DFT results

compound & space group & system & theory & remark & result \\
\hline
orthorhombic CrB & - & +3% shear deformation between [001] and [010] & PET-OMAD-S (machine-learned potential) & - & energy relative to the unstrained structure 4.635 meV per atom; stress in shear 6.059 GPa \\
BaMg$_{2}$AgSi & I4mm, No. 107 & biaxially strained by +2% in the (001) plane & DFT-PBEsol & - & energy relative to the unstrained structure 4.017 meV per atom; mean in-plane stress σ$_{∥}$ (positive = tensile) 1.367 GPa \\
HfNiAl & P-62m, No. 189 & -3.6% [1-100] uniaxial strain & CHGNet 0.3.0 (machine-learned potential) & - & energy relative to the unstrained structure 2.512 meV per atom; stress along the uniaxial loading direction (positive for tension) -1.558 GPa \\
Ca2AuO2Cl & R-3m & -1% biaxial strain in the (0001) plane & MACE-MPA-0+D3(BJ) (machine-learned potential) & - & energy relative to the unstrained structure 1.523 meV per atom; mean in-plane stress σ$_{∥}$ (positive = tensile) -1.296 GPa \\
Nb$_{3}$Ru & Cmcm, No. 63 & +3% biaxial strain parallel to (001), zero out-of-plane strain & PET-OMAD-S (machine-learned potential) & - & energy relative to the unstrained structure 36.57 meV per atom; mean in-plane stress σ$_{∥}$ (positive = tensile) 11.24 GPa \\
ZrMo$_{3}$S$_{8}$ & Imm2, No. 44 & +2% biaxial strain parallel to (010), zero out-of-plane strain & rev-vdW-DF2 & - & energy relative to the unstrained structure 10.39 meV per atom; mean in-plane stress σ$_{∥}$ (positive = tensile) 4.465 GPa \\
Rh$_{5}$PtNi$_{4}$ & P3m1, No. 156 & -3.6% [0001] uniaxial strain & DFT-r2SCAN & doubtful & energy relative to the unstrained structure 16.98 meV per atom; stress along the uniaxial loading direction (positive for tension) -11.41 GPa \\
RhSn & Pnma, No. 62 & biaxially strained by -2.4% in the (100) plane & SevenNet-l3i5 (machine-learned potential) & doubtful: it relaxed to a cell whose proportions differ from the given one's by over 8% & energy relative to the unstrained structure 6.699 meV per atom; mean in-plane stress σ$_{∥}$ (positive = tensile) -2.309 GPa \\
MnFe$_{2}$MgN & P4/mmm, No. 123 & biaxially strained by +1% in the (001) plane & SOGGA & - & energy relative to the unstrained structure 2.413 meV per atom; mean in-plane stress σ$_{∥}$ (positive = tensile) 3.769 GPa \\
YCuSTe & P21/c & +2.25% shear strain between [010] and [100] & PET-OMat-S (machine-learned potential) & - & energy relative to the unstrained structure 1.017 meV per atom; stress in shear 0.693 GPa \\
ScAl2Ga2N5 & I-4m2 & +1% biaxial strain in the (001) plane & MACE-MPA-0+D3(BJ) (machine-learned potential) & - & energy relative to the unstrained structure 1.314 meV per atom; mean in-plane stress σ$_{∥}$ (positive = tensile) 1.786 GPa \\
Nb12O29 & C2/m & -1.6% biaxial strain in the (100) plane & SevenNet-l3i5 (machine-learned potential) & - & energy relative to the unstrained structure 5.481 meV per atom; mean in-plane stress σ$_{∥}$ (positive = tensile) -3.732 GPa \\
ordered Mg$_{0.5}$Hg$_{0.5}$S & Cm, No. 8 & biaxially strained by -2% in the (001) plane & PET-OMat-S (machine-learned potential) & - & energy relative to the unstrained structure 3.923 meV per atom; mean in-plane stress σ$_{∥}$ (positive = tensile) -1.286 GPa \\
MgSc$_{2}$GeN$_{4}$ & I-42m, No. 121 & -1% [100] uniaxial strain & DFT-r2SCAN & - & energy relative to the unstrained structure 0.389 meV per atom; stress along the uniaxial loading direction (positive for tension) -0.843 GPa \\
CuIn$_{2}$Bi & R3m, No. 160 & biaxially strained by +2.4% in the (0001) plane & DFT-r2SCAN & doubtful & energy relative to the unstrained structure 6.669 meV per atom \\
YSc$_{2}$Al$_{2}$N$_{5}$ & R3m, No. 160 & biaxially strained by -2% in the (0001) plane & DFT-PBEsol & - & energy relative to the unstrained structure 13.92 meV per atom; mean in-plane stress σ$_{∥}$ (positive = tensile) -10.60 GPa \\
MnCoPd$_{2}$Ni$_{2}$ & P2/m, No. 10 & -1.5% [010] uniaxial strain & PET-OMat-S (machine-learned potential) & - & energy relative to the unstrained structure 1.668 meV per atom; stress along the uniaxial loading direction (positive for tension) -2.914 GPa \\
Ru$_{2}$Cu$_{7}$Al$_{3}$ & I-4m2, No. 119 & +3% biaxial strain parallel to (001), zero out-of-plane strain & PET-OMat-S (machine-learned potential) & - & energy relative to the unstrained structure 19.88 meV per atom; mean in-plane stress σ$_{∥}$ (positive = tensile) 7.836 GPa \\
Cs$_{2}$NaVI$_{6}$ & P-3m1, No. 164 & +3% shear deformation between [1-100] and [0001] & MACE-MPA-0 (machine-learned potential) & - & energy relative to the unstrained structure 0.378 meV per atom; stress in shear 0.087 GPa \\
Ba$_{2}$ZnSeO$_{6}$ & Fm-3m, No. 225 & +2.4% [001] uniaxial strain & DFT-PBEsol & - & energy relative to the unstrained structure 1.285 meV per atom; stress along the uniaxial loading direction (positive for tension) 1.640 GPa \\
NiAgPd$_{2}$In$_{2}$ & P3m1, No. 156 & biaxially strained by -1% in the (11-20) plane & PET-MAD-S 1.6 (machine-learned potential) & - & energy relative to the unstrained structure 2.104 meV per atom; mean in-plane stress σ$_{∥}$ (positive = tensile) -2.111 GPa \\
Nb$_{2}$MoO$_{8}$ & Cmm2, No. 35 & uniaxial [010] strain of -3.6%, laterally clamped & PET-MAD-S 1.6 (machine-learned potential) & - & energy relative to the unstrained structure 18.66 meV per atom; stress along the uniaxial loading direction (positive for tension) -12.12 GPa \\
Ge$_{2}$Bi$_{2}$Te$_{5}$ & Cm, No. 8 & biaxially strained by +0.8% in the (100) plane & DFT-PBEsol & - & energy relative to the unstrained structure 1.105 meV per atom; mean in-plane stress σ$_{∥}$ (positive = tensile) 0.758 GPa \\
GaAl$_{2}$PAs$_{2}$ & Imm2, No. 44 & biaxially strained by -3% in the (100) plane & DFT-r2SCAN & - & energy relative to the unstrained structure 22.25 meV per atom; mean in-plane stress σ$_{∥}$ (positive = tensile) -5.478 GPa \\